Relaxed structures from a DFT study of interstitial Mn at the perfect screw dislocation in Si (Fd-3m)

They can include metastable forms and reference structures, such as a clean host or a free molecule. Learned potentials proposed many of the starting structures, and made any amorphous part.

The defect in the dipole's cell (MnSi576, charge +1, net moment 4 μB), relaxed in r2SCAN:
577
Lattice="20.3435 -18.8596 1.9249 19.8426 18.8596 -1.9245 0 0 15.3992" pbc="T T T"
Si 28.887 9.819 -0.947
Si 13.283 8.965 -0.692
Si 26.654 9.076 -0.726
Si 13.278 6.609 -0.625
Si 15.504 9.768 -0.553
Si 24.412 13.008 -0.571
Si 17.762 5.872 -0.458
Si 24.431 5.926 -0.521
Si 19.972 9.037 -0.49
Si 22.193 9.843 -0.53
Si 15.506 12.125 -0.525
Si 22.189 12.201 -0.482
Si 19.979 6.681 -0.444
Si 17.724 12.929 -0.446
Si 17.789 3.519 -0.316
Si 17.706 15.283 -0.318
Si 19.916 16.101 -0.294
Si 15.734 0.362 -0.025
Si 39.067 0.383 0.004
Si 19.856 18.453 -0.05
Si 13.57 -0.455 0.052
Si 5.599 0.44 0.08
Si 28.769 0.537 0.345
Si 24.641 -3.509 0.4
Si 13.504 -2.813 0.362
Si 5.488 2.785 0.358
Si 34.529 3.48 0.38
Si 26.862 -2.698 0.545
Si 32.307 2.665 0.518
Si 11.319 -3.703 0.646
Si 7.719 3.508 0.608
Si 11.306 -6.021 0.722
Si 7.711 5.883 0.703
Si 29.143 -6.668 0.837
Si 29.996 6.71 0.887
Si 30.011 9.059 0.945
Si 9.053 -6.683 1.048
Si 9.925 6.652 1.05
Si 9.925 9.017 0.969
Si 31.355 -5.888 1.172
Si 27.747 6.024 1.194
Si 12.159 9.765 1.185
Si 25.542 9.85 1.247
Si 31.349 -3.505 1.261
Si 27.664 3.71 1.338
Si 14.408 5.843 1.347
Si 25.544 12.215 1.305
Si 6.764 -2.664 1.38
Si 12.204 2.676 1.352
Si 16.631 6.64 1.441
Si 23.318 6.708 1.415
Si 16.627 8.995 1.387
Si 23.316 9.065 1.379
Si 18.846 9.802 1.434
Si 14.38 12.911 1.383
Si 4.547 -3.488 1.501
Si 33.584 -2.796 1.511
Si 14.424 3.485 1.495
Si 21.1 5.901 1.489
Si 18.841 12.157 1.473
Si 21.058 12.965 1.465
Si 10.287 -0.551 1.605
Si 18.912 2.732 1.643
Si 25.51 2.789 1.571
Si 21.122 3.545 1.625
Si 21.033 15.318 1.602
Si 33.483 -0.45 1.788
Si 23.326 -0.388 1.928
Si 2.202 0.414 1.904
Si 12.405 0.352 1.886
Si 18.987 0.383 1.91
Si 25.488 0.429 1.861
Si 35.708 0.361 1.9
Si 16.78 -0.433 1.958
Si 6.679 -0.34 2.027
Si 19.166 -16.125 2.179
Si 21.375 -15.307 2.201
Si 21.274 -3.545 2.212
Si 16.831 -2.786 2.189
Si 21.349 -12.953 2.333
Si 19.087 -6.703 2.34
Si 14.619 -3.59 2.293
Si 23.484 -2.729 2.26
Si 35.657 2.704 2.256
Si 4.364 3.573 2.284
Si 16.885 -12.218 2.373
Si 23.567 -12.15 2.408
Si 16.876 -9.861 2.425
Si 23.565 -9.792 2.441
Si 19.098 -9.059 2.382
Si 14.632 -5.944 2.423
Si 21.305 -5.898 2.351
Si 14.662 -13.02 2.469
Si 25.788 -6.631 2.515
Si 10.155 -2.774 2.514
Si 12.411 -9.086 2.631
Si 25.785 -8.986 2.578
Si 12.416 -6.739 2.635
Si 28.037 -3.498 2.585
Si 31.15 3.487 2.562
Si 28.025 -5.866 2.702
Si 8.815 2.867 2.655
Si 31.15 5.852 2.708
Si 8.713 0.561 2.932
Si 28.785 0.561 2.852
Si 28.884 9.846 2.92
Si 7.933 -5.865 3.041
Si 11.058 5.848 3.043
Si 32.506 -6.742 3.097
Si 28.902 2.867 3.11
Si 7.947 -3.497 3.157
Si 30.246 -2.771 3.216
Si 11.062 3.482 3.184
Si 13.282 6.635 3.23
Si 26.647 6.73 3.178
Si 13.276 8.998 3.161
Si 26.655 9.086 3.158
Si 24.427 5.936 3.343
Si 15.505 9.772 3.293
Si 22.19 9.837 3.319
Si 15.502 12.126 3.315
Si 24.409 12.998 3.269
Si 34.714 -3.591 3.429
Si 17.755 5.866 3.391
Si 19.974 6.675 3.403
Si 19.969 9.03 3.358
Si 22.187 12.194 3.365
Si 17.718 12.935 3.403
Si 36.927 -2.788 3.543
Si 3.398 -2.72 3.482
Si 15.563 2.697 3.478
Si 17.779 3.51 3.531
Si 24.421 3.583 3.489
Si 17.699 15.291 3.53
Si 22.222 2.764 3.581
Si 19.91 16.104 3.558
Si 26.754 -0.348 3.735
Si 3.246 -0.38 3.818
Si 36.882 -0.435 3.773
Si 15.606 0.354 3.833
Si 22.284 0.414 3.842
Si 32.499 0.358 3.835
Si 39.088 0.383 3.828
Si 19.841 18.454 3.821
Si 13.381 -0.46 3.934
Si 20.096 -0.407 3.865
Si 5.41 0.435 3.898
Si 22.499 -16.096 4.099
Si 18.033 -15.345 4.133
Si 17.949 -3.572 4.129
Si 20.16 -2.758 4.108
Si 30.386 -0.554 4.135
Si 24.631 -3.494 4.246
Si 13.491 -2.804 4.212
Si 5.477 2.793 4.209
Si 34.521 3.487 4.246
Si 18.009 -12.989 4.277
Si 24.688 -12.933 4.335
Si 20.229 -12.182 4.267
Si 20.22 -9.825 4.309
Si 15.754 -6.728 4.335
Si 22.435 -6.662 4.301
Si 17.972 -5.927 4.259
Si 13.538 -12.24 4.44
Si 15.758 -9.085 4.367
Si 22.443 -9.021 4.351
Si 24.658 -5.855 4.396
Si 26.85 -2.674 4.364
Si 32.3 2.679 4.384
Si 26.911 -12.152 4.507
Si 13.538 -9.887 4.506
Si 26.91 -9.798 4.519
Si 11.259 -3.525 4.462
Si 7.66 3.683 4.495
Si 11.265 -5.899 4.56
Si 7.67 6.002 4.569
Si 29.146 -6.689 4.69
Si 30.017 6.656 4.7
Si 29.139 -9.047 4.765
Si 9.928 9.022 4.821
Si 30.018 9.02 4.774
Si 9.047 -6.655 4.914
Si 9.922 6.664 4.896
Si 31.398 -6.026 5.011
Si 27.8 5.894 5.046
Si 31.415 -3.707 5.078
Si 27.798 3.52 5.147
Si 12.157 9.771 5.066
Si 25.525 9.878 5.101
Si 6.774 -2.698 5.201
Si 12.214 2.648 5.23
Si 14.407 5.832 5.194
Si 16.626 8.997 5.236
Si 23.308 9.069 5.233
Si 25.529 12.23 5.162
Si 14.389 12.891 5.236
Si 4.553 -3.505 5.339
Si 14.432 3.469 5.349
Si 21.091 5.906 5.34
Si 16.63 6.638 5.292
Si 23.307 6.713 5.27
Si 18.848 9.802 5.282
Si 18.844 12.159 5.319
Si 21.063 12.969 5.313
Si 33.601 -2.82 5.36
Si 25.57 2.786 5.397
Si 21.042 15.325 5.447
Si 8.693 0.531 5.453
Si 18.898 2.733 5.494
Si 21.105 3.552 5.48
Si 33.674 -0.461 5.658
Si 6.574 -0.373 5.732
Si 18.965 0.382 5.737
Si 25.677 0.442 5.675
Si 16.776 -0.437 5.763
Si 23.455 -0.378 5.771
Si 2.203 0.412 5.802
Si 35.837 0.357 5.756
Si 12.302 0.323 5.88
Si 19.168 -16.127 6.018
Si 21.38 -15.316 6.044
Si 16.823 -2.787 6.03
Si 14.614 -3.596 6.138
Si 21.285 -3.534 6.066
Si 23.501 -2.72 6.117
Si 35.682 2.697 6.096
Si 4.362 3.572 6.138
Si 21.355 -12.96 6.18
Si 16.885 -12.213 6.226
Si 19.1 -9.053 6.235
Si 19.091 -6.697 6.194
Si 21.311 -5.89 6.203
Si 14.663 -13.016 6.326
Si 23.573 -12.157 6.258
Si 16.878 -9.856 6.277
Si 23.565 -9.802 6.29
Si 14.631 -5.95 6.264
Si 12.407 -9.089 6.449
Si 25.791 -9.02 6.421
Si 12.408 -6.732 6.436
Si 25.783 -6.658 6.358
Si 28.006 -3.51 6.402
Si 8.823 2.753 6.362
Si 31.128 3.482 6.42
Si 28.008 -5.875 6.543
Si 10.164 -2.883 6.508
Si 30.369 -0.589 6.648
Si 31.138 5.85 6.561
Si 10.268 -0.578 6.784
Si 28.89 9.813 6.754
Si 7.915 -5.857 6.905
Si 30.254 -2.895 6.918
Si 11.041 5.844 6.887
Si 32.505 -6.735 6.996
Si 7.916 -3.493 7.039
Si 11.03 3.477 7.007
Si 26.648 6.73 6.969
Si 13.283 8.964 7.009
Si 26.654 9.078 6.976
Si 28.923 2.762 7.078
Si 13.278 6.608 7.076
Si 15.504 9.766 7.147
Si 24.41 13.01 7.132
Si 17.76 5.874 7.243
Si 24.434 5.929 7.181
Si 19.97 9.038 7.211
Si 22.191 9.845 7.173
Si 15.507 12.123 7.173
Si 22.187 12.203 7.219
Si 34.726 -3.623 7.269
Si 3.417 -2.722 7.324
Si 15.577 2.705 7.338
Si 24.446 3.574 7.315
Si 19.977 6.682 7.258
Si 17.724 12.928 7.253
Si 36.927 -2.793 7.402
Si 22.234 2.764 7.415
Si 17.786 3.521 7.388
Si 17.707 15.282 7.379
Si 19.917 16.101 7.405
Si 32.408 0.306 7.529
Si 22.284 0.412 7.645
Si 19.858 18.452 7.649
Si 3.376 -0.379 7.677
Si 20.078 -0.406 7.692
Si 26.664 -0.375 7.716
Si 36.89 -0.443 7.663
Si 15.734 0.363 7.676
Si 39.075 0.381 7.699
Si 13.57 -0.454 7.752
Si 5.599 0.44 7.78
Si 22.495 -16.094 7.957
Si 18.048 -15.341 7.978
Si 17.941 -3.567 7.976
Si 20.152 -2.756 7.954
Si 28.787 0.538 7.957
Si 18.016 -12.988 8.123
Si 20.233 -12.181 8.113
Si 17.965 -5.923 8.108
Si 24.64 -3.509 8.097
Si 13.504 -2.813 8.063
Si 5.488 2.784 8.057
Si 34.534 3.467 8.08
Si 24.69 -12.932 8.195
Si 20.223 -9.826 8.157
Si 15.752 -9.084 8.218
Si 22.444 -9.023 8.199
Si 15.746 -6.727 8.186
Si 22.436 -6.666 8.15
Si 24.659 -5.867 8.242
Si 26.862 -2.701 8.233
Si 32.319 2.63 8.175
Si 13.527 -12.231 8.29
Si 11.319 -3.703 8.347
Si 7.719 3.507 8.308
Si 26.905 -12.133 8.405
Si 13.524 -9.866 8.352
Si 26.906 -9.783 8.397
Si 11.306 -6.022 8.422
Si 7.71 5.882 8.404
Si 29.142 -6.679 8.535
Si 29.142 -9.042 8.617
Si 30.021 6.664 8.56
Si 30.024 9.027 8.631
Si 9.925 9.015 8.671
Si 9.055 -6.686 8.751
Si 9.925 6.65 8.751
Si 31.358 -5.918 8.877
Si 27.731 3.699 8.927
Si 27.764 6.018 8.883
Si 12.16 9.758 8.891
Si 25.543 9.849 8.949
Si 31.36 -3.545 8.952
Si 14.407 5.844 9.048
Si 25.544 12.214 9.006
Si 6.763 -2.662 9.081
Si 12.202 2.676 9.052
Si 16.63 6.642 9.143
Si 23.32 6.708 9.115
Si 16.625 8.998 9.09
Si 23.316 9.065 9.08
Si 18.845 9.804 9.135
Si 14.384 12.902 9.088
Si 4.545 -3.487 9.202
Si 33.604 -2.86 9.19
Si 25.558 2.79 9.248
Si 14.422 3.485 9.197
Si 21.101 5.902 9.189
Si 18.839 12.158 9.175
Si 21.056 12.966 9.167
Si 10.286 -0.55 9.305
Si 18.914 2.733 9.345
Si 21.126 3.546 9.327
Si 21.03 15.32 9.304
Si 33.526 -0.534 9.42
Si 23.335 -0.385 9.626
Si 35.723 0.345 9.59
Si 2.203 0.414 9.604
Si 12.404 0.353 9.586
Si 18.986 0.383 9.611
Si 25.502 0.431 9.553
Si 16.78 -0.434 9.659
Si 6.677 -0.338 9.728
Si 19.171 -16.127 9.868
Si 21.378 -15.307 9.896
Si 21.276 -3.543 9.911
Si 16.831 -2.787 9.889
Si 35.683 2.693 9.941
Si 21.349 -12.953 10.032
Si 19.087 -6.703 10.04
Si 14.619 -3.591 9.993
Si 23.486 -2.727 9.957
Si 4.364 3.574 9.983
Si 16.884 -12.223 10.072
Si 23.567 -12.15 10.108
Si 16.875 -9.865 10.125
Si 23.565 -9.792 10.141
Si 19.097 -9.06 10.082
Si 14.632 -5.946 10.123
Si 21.306 -5.897 10.05
Si 14.661 -13.03 10.162
Si 25.786 -6.632 10.214
Si 10.154 -2.774 10.214
Si 31.182 3.468 10.215
Si 12.414 -9.092 10.326
Si 25.785 -8.988 10.278
Si 12.416 -6.743 10.334
Si 28.025 -3.506 10.276
Si 28.025 -5.875 10.4
Si 8.813 2.867 10.355
Si 31.159 5.837 10.413
Si 28.794 0.553 10.489
Si 8.711 0.561 10.633
Si 28.889 9.834 10.604
Si 7.933 -5.865 10.739
Si 11.058 5.848 10.744
Si 32.51 -6.75 10.804
Si 28.9 2.885 10.767
Si 7.946 -3.497 10.857
Si 30.242 -2.823 10.905
Si 11.06 3.482 10.885
Si 13.282 6.634 10.932
Si 26.657 6.715 10.87
Si 13.276 8.996 10.866
Si 26.662 9.074 10.854
Si 24.435 5.931 11.039
Si 15.504 9.775 10.999
Si 22.19 9.837 11.018
Si 15.5 12.13 11.027
Si 24.408 12.998 10.968
Si 34.722 -3.604 11.133
Si 17.755 5.866 11.09
Si 19.974 6.675 11.102
Si 19.969 9.031 11.058
Si 22.187 12.194 11.065
Si 17.718 12.936 11.106
Si 36.932 -2.794 11.243
Si 3.396 -2.719 11.183
Si 15.562 2.696 11.177
Si 17.778 3.51 11.23
Si 24.455 3.578 11.174
Si 17.697 15.292 11.236
Si 22.244 2.764 11.274
Si 19.908 16.105 11.261
Si 26.769 -0.345 11.426
Si 32.586 0.269 11.443
Si 3.244 -0.379 11.52
Si 36.888 -0.441 11.472
Si 15.604 0.354 11.533
Si 22.291 0.414 11.539
Si 39.092 0.381 11.528
Si 19.837 18.455 11.526
Si 13.38 -0.461 11.633
Si 20.101 -0.406 11.564
Si 5.409 0.436 11.599
Si 22.499 -16.096 11.797
Si 18.051 -15.349 11.825
Si 17.95 -3.573 11.829
Si 20.161 -2.758 11.807
Si 30.426 -0.584 11.759
Si 24.631 -3.49 11.944
Si 13.49 -2.805 11.911
Si 32.446 2.561 11.924
Si 5.474 2.794 11.909
Si 34.591 3.49 11.939
Si 18.008 -12.992 11.976
Si 24.689 -12.932 12.035
Si 20.229 -12.182 11.967
Si 20.221 -9.825 12.009
Si 15.754 -6.73 12.035
Si 22.437 -6.66 12
Si 17.972 -5.928 11.959
Si 13.543 -12.247 12.135
Si 15.757 -9.088 12.066
Si 22.444 -9.019 12.051
Si 24.66 -5.852 12.095
Si 26.853 -2.671 12.061
Si 26.911 -12.151 12.207
Si 13.538 -9.892 12.205
Si 26.91 -9.796 12.219
Si 11.258 -3.527 12.16
Si 7.659 3.684 12.195
Si 11.265 -5.901 12.258
Si 7.67 6.003 12.269
Si 29.145 -6.686 12.393
Si 30.015 6.665 12.391
Si 29.139 -9.046 12.466
Si 9.928 9.025 12.522
Si 30.016 9.027 12.468
Si 9.049 -6.664 12.605
Si 9.922 6.666 12.596
Si 31.397 -6.023 12.714
Mn 30.266 1.873 12.733
Si 27.808 5.889 12.747
Si 31.422 -3.7 12.786
Si 12.157 9.777 12.767
Si 25.528 9.873 12.795
Si 6.773 -2.696 12.9
Si 12.213 2.647 12.929
Si 27.809 3.51 12.875
Si 14.407 5.83 12.895
Si 16.627 8.996 12.938
Si 23.311 9.066 12.93
Si 25.53 12.227 12.858
Si 14.384 12.907 12.947
Si 4.552 -3.504 13.039
Si 14.432 3.468 13.049
Si 21.093 5.904 13.037
Si 16.63 6.637 12.992
Si 23.309 6.709 12.965
Si 18.848 9.802 12.982
Si 18.844 12.159 13.02
Si 21.064 12.969 13.013
Si 33.61 -2.823 13.065
Si 25.577 2.774 13.101
Si 21.042 15.326 13.148
Si 8.692 0.531 13.153
Si 18.903 2.732 13.188
Si 21.113 3.55 13.171
Si 33.676 -0.467 13.362
Si 6.573 -0.373 13.432
Si 18.967 0.381 13.435
Si 25.69 0.433 13.376
Si 16.777 -0.437 13.461
Si 23.461 -0.379 13.468
Si 2.2 0.413 13.504
Si 35.84 0.351 13.455
Si 12.301 0.322 13.579
Si 19.173 -16.129 13.719
Si 21.383 -15.316 13.745
Si 16.824 -2.787 13.729
Si 14.614 -3.596 13.837
Si 21.287 -3.534 13.766
Si 23.503 -2.721 13.818
Si 35.694 2.689 13.813
Si 4.36 3.573 13.84
Si 21.356 -12.959 13.88
Si 16.883 -12.217 13.928
Si 19.099 -9.054 13.935
Si 19.091 -6.698 13.893
Si 21.312 -5.89 13.903
Si 14.655 -13.014 14.03
Si 23.575 -12.155 13.957
Si 16.877 -9.858 13.978
Si 23.567 -9.798 13.99
Si 14.631 -5.951 13.963
Si 12.407 -9.089 14.147
Si 25.794 -9.014 14.121
Si 12.407 -6.732 14.135
Si 25.787 -6.649 14.059
Si 28.006 -3.489 14.104
Si 8.823 2.753 14.062
Si 28.014 -5.861 14.245
Si 10.164 -2.884 14.207
Si 31.001 3.601 14.292
Si 31.105 5.936 14.294
Si 30.369 -0.516 14.38
Si 10.267 -0.579 14.483
Si 7.916 -5.861 14.598
Si 30.254 -2.852 14.602
Si 11.041 5.844 14.586
Si 32.503 -6.726 14.702
Si 7.916 -3.496 14.735
Si 11.03 3.476 14.706
Si 26.645 6.725 14.67
Si 28.846 2.796 14.91
Si 34.715 -3.6 14.994
Si 3.416 -2.722 15.024
Si 15.579 2.703 15.036
Si 24.441 3.571 15.015
Si 36.924 -2.789 15.107
Si 22.231 2.762 15.11
Si 32.422 0.353 15.23
Si 22.285 0.41 15.342
Si 3.375 -0.378 15.378
Si 20.078 -0.407 15.389
Si 26.659 -0.374 15.427
Si 36.879 -0.44 15.374
Si 22.493 -16.093 15.66
Si 18.055 -15.342 15.681
Si 17.941 -3.567 15.675
Si 20.152 -2.757 15.653
Si 18.016 -12.988 15.824
Si 20.234 -12.181 15.812
Si 22.436 -6.666 15.85
Si 17.965 -5.923 15.808
Si 24.691 -12.93 15.895
Si 20.223 -9.826 15.857
Si 15.752 -9.083 15.918
Si 22.444 -9.022 15.899
Si 15.745 -6.725 15.886
Si 24.659 -5.866 15.944
Si 13.522 -12.226 16
Si 26.906 -12.129 16.105
Si 13.521 -9.861 16.054
Si 26.908 -9.778 16.096
Si 29.144 -9.033 16.316
